| formula | functional | remark | ΔrE for separately adsorbed species [eV] |
|---|---|---|---|
| the reaction MoOI4* → MoI4* + O* on Mo(321) | RPBE//rev-vdW-DF2 | this method puts whole depositions too far uphill | -0.37 |